{"formula": "hydroxylated (101) surface of α-cristobalite SiO2, 4.9 OH nm⁻², all single silanols", "case": "reaction O-SiH2I* + H2O + H2O → O-SiH2(OH)* + HI + H2O (co-reactant's ligand exchange; following O-H* + SiH2I2 → O-SiH2I* + HI; the grafted Si is bonded to one O of the surface), 1.63 nm² cell", "xc": "transition-state theory on HSE06-D3(BJ)//r2SCAN+rVV10", "remark": "r2SCAN+rVV10 missed its lab check on barriers; a higher saddle may lie on the way; the products lie above the transition state", "log10 of the rate constant of crossing the barrier in s⁻¹ (from an intermediate, 100 °C)": 4.5, "log10 of the rate constant of crossing the barrier in s⁻¹ (from an intermediate, 200 °C)": 6.5, "log10 of the rate constant of crossing the barrier in s⁻¹ (from an intermediate, 300 °C)": 7.9, "log10 of the rate constant of crossing the barrier in s⁻¹ (from an intermediate, 400 °C)": 8.8}